With r²SCAN, we obtain for a neutral Zn monovacancy (VZn) (site 4 of 4) in trigonal CdZn2Te3 (P3m1) (36-atom supercell) an average outward displacement of the defect's nearest neighbors of -0.116 angstrom and a maximum atomic displacement in the host lattice of 0.306 angstrom.

Calculations on orthorhombic IrRuRh4Ni2Al8 (Imm2) with optB86b-vdW (remark: doubtful: it includes the strain energy of another functional's geometry) yield a RuRh2NiAl4–IrRh2NiAl4 mixing energy (Amm2 endmembers as reference) of 2.180 meV atom⁻¹.

Calculations on the (10-10) surface of Nb2FeGa3 (P63/mmc) (8.7 Å film) with PBEsol (remark: doubtful) yield a magnetic moment of 0.00 μ_B/atom.

Calculations on a substitutional Ir impurity at the Ni site (IrNi) in cubic trinickel silicide (Ni3Si) (Pm-3m) (substitution level 1/24) with OFR2 (remark: doubtful: it includes the strain energy of another functional's geometry) yield a substitution energy of 0.47 eV.

Calculations on the (010) surface of Y6Rh5Cu (Cmmm) (14.3 Å film) with r²SCAN yield a surface energy γ of 1.32 J/m^2.

With vdW-DF-cx, we obtain for a neutral native C interstitial (C_i) in hexagonal ZrCoC (P-62m) (27-atom host supercell, chemical potentials taken from the elemental phases) (remark: doubtful: it includes the strain energy of another functional's geometry) a formation energy E_f of -0.04 eV.

Calculations on tetragonal ordered Cd0.8Zn0.2S (I-4) with HSE06 yield a ΔHf of -0.78 eV/atom.

Calculations on a substitutional C impurity at the O site (C_O) in corundum-type divanadium trioxide (R-3c) (substitution level 1/24) with r²SCAN yield a lattice parameter a of 4.969 angstrom, a cell parameter along the c axis of 13.99 angstrom, an avg. dopant–NN distance (4 neighbors) of 1.960 angstrom and a per-atom volume change ΔV/V0 of -0.237 %.